According to PET-OMat-S+D3(BJ) (machine-learned potential), Bi5SbSeTe8 [Cm] has an atomic volume of 33 Å³ per atom.

At the DFT-PBEsol level, In2GaAs3(1 0 0) surface [I-4m2] (6.3 Å thick layer) shows a specific surface energy of 0.6 J/m2.

At the DFT-PBE level, Ta2CuPtAl4 [Cmmm] shows a DOS within ~0.4 eV of E_F of 0.953 states/eV per atom and an E_mix (ref. TaCuAl2 and TaPtAl2, both I4/mmm) of 28.36 meV atom⁻¹.

According to DFT-r2SCAN, a nanosheet of PtTe [R-3m] (thickness of 2 layers) has a DOS within ~0.2 eV of E_F of 0.437 states/eV per atom.

According to DFT-r2SCAN, WSi2 [Fmmm] has a DOS within ~0.4 eV of E_F of 0.099 states/eV per atom.

According to DFT-PBE, GaSb(1 0 0) surface [I-4m2] (16.6 Å thick layer) has a specific surface energy of 0.3 J/m2.

According to DFT-PBEsol, AgNiCuAl(1 1 0) surface [P4mm] (4.1 Å thick layer) has a vacuum work function of 4.5 eV.

According to DFT-PBE, an Ag substitutional (Ag_{Cu}) in Cu (Ag doping level: 3.7%) has an a-axis length of 3.664 angstrom, an average distance from the impurity site to the 12 nearest atoms of 2.633 angstrom and a volume change per atom of 1.686 %.

According to r2SCAN+rVV10, FeRu(0 0 1) surface [Fd-3m] (7.3 Å thick layer) (remark: not the ground state) has a total magnetic moment per atom of 1.4 Bohr magnetons per atom.

At the DFT-HSE06 level, a substitutional Au impurity at the Mg site (Au_{Mg}) in MgO (Au doping level: 12.5%) shows a theoretical HOMO-LUMO gap of 1.673 eV, a net spin magnetization integrated over the cell of 1 Bohr magnetons and a largest single-site spin moment (m_max) of 0.521 Bohr magnetons.

According to rVV10, the (100) surface of Ti2SeS [Imm2] (8.2 Å film) has a vacuum work function of 4.0 eV.

According to DFT (LDA), a neutral C interstitial in wurtzite InN [P63mc] (36-atom cell, In-rich) (remark: doubtful: it includes the strain energy of another functional's geometry) has a formation energy of 4.1 eV.